DFT results

We ran B3LYP-D4/C-PCM on the second TS in the Si-N bond-breaking reaction of the SiCN model cluster Si(CH₂SiH₃)(OH)₂-NHSiH₃ with H₂PO₄⁻(aq) (3 further explicit waters, etchant at 1 mol/L, associative path; at this point: Si-N breaks) and found that its internuclear distance of the scissile Si–N bond to the leaving group is 2.504 angstrom and its magnitude of the imaginary frequency ν‡ is 98 cm^-1. When the fourth transition state in the aqueous cleavage of the Si-N bond of Si(NH2)2(OH)-NH2 (a cluster model of silicon nitride) by HF with H3PO4 (3 further explicit waters, etchant at 1 mol/L, its parts already together, associative path; at this point: Si-O forms) is calculated with B3LYP-D4/C-PCM, the internuclear distance of the scissile Si–N bond to the leaving group is 1.857 angstrom, the magnitude of the imaginary frequency ν‡ is 47 cm^-1, the internuclear distance of the nascent Si–O bond is 3.095 angstrom and the attack angle relative to the bond to the leaving group is 68 °. We ran B3LYP-D4/C-PCM on the first transition state in the aqueous cleavage of the Si-N bond of Si(OH)3-N(SiH3)2 (a cluster model of silicon nitride) by water (helped by acetic acid) (3 further explicit waters, etchant at 1 mol/L, associative path; at this point: Si-O forms) and found that its internuclear distance of the scissile Si–N bond to the leaving group is 1.885 angstrom, its magnitude of the imaginary frequency ν‡ is 122 cm^-1, its internuclear distance of the nascent Si–O bond is 2.344 angstrom and its attack angle relative to the bond to the leaving group is 175 °. We ran B3LYP-D4/C-PCM on the second intermediate in the aqueous cleavage of the Si-N bond of Si(NH2)F2-NHSiH3 (a cluster model of silicon nitride) by two HF (3 further explicit waters, etchant at 1 mol/L, its parts already together, associative path; at this point: adduct) and found that its internuclear distance of the scissile Si–N bond to the leaving group is 1.814 angstrom. When the third transition state in the aqueous cleavage of the Si-N bond of Si(NH2)(OH)2-NHSiH3 (a cluster model of silicon nitride) by F⁻ with NH4⁺ (3 further explicit waters, etchant at 1 mol/L, its parts already together, associative path; at this point: Si-N breaks and H transfer) is calculated with B3LYP-D4/C-PCM, the internuclear distance of the scissile Si–N bond to the leaving group is 2.764 angstrom and the magnitude of the imaginary frequency ν‡ is 79 cm^-1. We ran B3LYP-D4/C-PCM on the second intermediate in the aqueous cleavage of the Si-N bond of SiF2-NH in the ring SiF2NH(SiH2NH) (a cluster model of silicon nitride) by HF with H3O⁺ (3 further explicit waters, etchant at 1 mol/L, its parts already together, associative path; at this point: adduct) and found that its internuclear distance of the scissile Si–N bond to the leaving group is 1.998 angstrom. When the product complex of the gas-phase ligand exchange Sb(N(CH3)2)3 + SiH2Cl2 → Sb(N(CH3)2)2Cl + SiH2ClN(CH3)2 (singlet) is calculated with ωB97X-D3(BJ), the silicon–nitrogen distance for the bond that the reaction forms is 1.72 angstrom and the Mayer bond order of the Si–N bond formed in the reaction is 1.04. When the gas-phase reaction MoH2Cp2 + cyclo[NHSiH2NHSiH2] → MoH(NHSiH2NHSiH3)Cp2 (second reactant: a molecular model of a silazane ring of two Si; surface modeled: silicon nitride) is calculated with ωB97X-D3(BJ) (remark: a structure keeps a stray imaginary mode), the r(Si-N) for the reacting bond of reactant 2 is 1.73 angstrom, the MBO(Si–N) for the reacting bond in the second reactant is 1.05 and the Hirshfeld atomic charge of Si at the reaction center in reactant 2 is 0.42 e. When the sixth transition state in the aqueous cleavage of the Si-N bond of Si(NHSiH3)(NH2)2-NHSiH3 (a cluster model of silicon nitride) by H2F3⁻ (3 further explicit waters, etchant at 1 mol/L, associative path; at this point: Si-N breaks) is calculated with B3LYP-D4/C-PCM, the internuclear distance of the scissile Si–N bond to the leaving group is 2.515 angstrom and the magnitude of the imaginary frequency ν‡ is 122 cm^-1. When an intermediate of the gas-phase ligand exchange Mo(N(CH3)2)4 + SiH2I2 → Mo(N(CH3)2)3I + SiH2IN(CH3)2 (total spin 0, having both the existing and the new bonds) is calculated with ωB97X-V, the silicon–nitrogen distance for the bond that the reaction forms is 1.94 angstrom and the Mayer bond order of the Si–N bond formed in the reaction is 0.68. When the first intermediate in the aqueous cleavage of the Si-N bond of Si(NH2)(OH)2-NH2 (a cluster model of silicon nitride) by OH⁻ with N(CH3)4⁺ (3 further explicit waters, etchant at 1 mol/L, its parts already together, associative path; at this point: adduct) is calculated with B3LYP-D4/C-PCM, the internuclear distance of the scissile Si–N bond to the leaving group is 1.770 angstrom. We ran B3LYP-D4/C-PCM on TS1 for cleavage of the Si–N bond of Si(NH₂)₂(OH)–NHSiH₃ (silicon nitride cluster model) by aqueous HF (1 further explicit water, etchant at 1 mol/L, associative path; at this point: Si-F forms) and found that its internuclear distance of the scissile Si–N bond to the leaving group is 1.699 angstrom, its magnitude of the imaginary frequency ν‡ is 145 cm^-1, its internuclear distance of the nascent Si–F bond is 2.282 angstrom and its attack angle relative to the bond to the leaving group is 77 °.